KYIn2Br6 in R3 by DFT (PBEsol) => bulk modulus 13 GPa
HgLaScCd in F-43m by HSE03 => elastic constant C44 31.19 GPa, Poisson's ratio (Hill average) 0.323, longitudinal speed of sound in a polycrystal 3.449 km/s, transverse speed of sound in a polycrystal 1.763 km/s, elastic Debye temperature 197.6 K
CaMnS2O8 in C2/m by AM05+U+SOC (remark: doubtful) => hole mass (harmonic mean over directions) 2.230 m_e
Na2ZrBr6 in Fm-3m by rev-vdW-DF2 => volume 31.5 Å³ per atom
Sr2BiO2 in I4/mmm by r2SCAN meta-GGA => formation energy -1.75 eV per atom
ThSeF2 in Pmmn by r2SCAN meta-GGA (remark: doubtful: two programs disagree under PBEsol) => mean electron effective mass 2.99 electron masses
MgZnO2 in C2/m, -3% uniaxial strain parallel to [010] by PBEsol on HSE06 bands+SOC => electron mobility at 300 K (mean over directions) 253.8 cm²/(V s), electron mobility at 300 K (along the stress) 251.8 cm²/(V s), electron mobility at 300 K (across the stress, on average) 254.7 cm²/(V s)
SrPd3Au2 in P6/mmm by HSE06 hybrid DFT => density of states within about 0.2 eV of the Fermi level 0.283 states/eV per atom
Bi2S2Se in R-3m, +1.6% uniaxial strain along [1-100], other dimensions held by r²SCAN+D3(BJ) (remark: without LO-TO splitting) => highest zone-center phonon frequency 255 cm⁻¹
Cu3Au-type TiPt3, P = 4 GPa by PET-OMat-S (machine-learned potential) => lowest optical phonon at the zone centre (negative if imaginary) 106.2 cm⁻¹
HfZrNb2V4Ge4 in I4mm by PET-OMat-S (machine-learned potential) => lowest optical phonon at the zone centre (negative if imaginary) 96.40 cm⁻¹
BaAu2SiTe3Se in P1, -0.8% uniaxial strain parallel to [100] by evGW0@r²SCAN => computed smallest direct gap 1.619 eV
LuFCl2 in C2/c by r²SCAN-L => volume 19.4 Å³ per atom
MgIn2P2 in R-3m by r2SCAN meta-GGA => formation energy -0.40 eV per atom
Sc3PdO in I4/mcm by HSE06 hybrid DFT => density of states within about 0.2 eV of the Fermi level 0.579 states/eV per atom
InGaAsP in R3m by HSE06 hybrid DFT => energy of mixing from InGaP2 and InGaAs2 in the R-3m structure 16.52 meV/atom